DFT results

| compound | symmetry | case | method | result |
|---|---|---|---|---|
| Li5HfTa6O12F3 | P-6c2 | - | r²SCAN | atomic volume 11.0 Å3/atom |
| ScZrSb2 | Pmma | - | r2SCAN+rVV10 | magnetic moment 0.00 μ_B/atom |
| GeBrCl2 | C2/c | - | r2SCAN+rVV10 | plasma frequency along the a axis 1.89 eV; ωp,b 2.18 eV; unscreened plasma frequency along c 2.43 eV; plasma frequency maximized over polarization directions 2.44 eV |
| Cu2ZnSnO4 | C2/m | (111) facet | r²SCAN | IP 4.94 eV |
| Ra6Pt2TlBi | P-6 | - | r2SCAN+rVV10 | G-modulus 14 GPa; E-modulus 35 GPa |
| ErScZr2Ru4 | P4/mmm | (103) surface | r²SCAN | E_surf 2.31 J/m2 |
| OsW2Te4 | P1 | - | HSE | calculated band gap 0.78 eV |
| Rh2InP | Pmmn | - | GGA-PBEsol | resistivity ρ at 300 K 14.9 uOhm cm |
| ordered ScCd0.5Zn0.5 | Fm-3m | - | r²SCAN | G-modulus 41 GPa; E-modulus 105 GPa |
| LiSc2CoC4 | Immm | - | GGA-PBEsol | magnetic moment 0.00 μ_B/atom |
| CaLu2Be2As4 | R-3m | temperature: 300 | Boltzmann equation in PET-MAD, on a structure that the potential relaxed and DFT didn't | relative coherence contribution to the lattice thermal conductivity at 300 K (BTE, machine-learned potential) 0.84 %; four-phonon scattering fraction for heat-carrying phonons at 300 K (BTE, MLIP) 8.0 %; Λ50 at 300 K (phonon BTE, MLIP) 40.4 nm; aa component of the lattice thermal conductivity tensor at 300 K (phonon Boltzmann equation, ML interatomic potential) 11.54 W/(m K); phononic thermal conductivity κph parallel to the crystallographic b axis at 300 K from the BTE with a machine learning potential (MLP) 11.54 W/(m K); c-axis κ_lat at 300 K from Boltzmann transport with a machine-learned force field 6.10 W/(m K) |
| TbReCo | Imma | - | r²SCAN | formation enthalpy -0.12 eV/atom |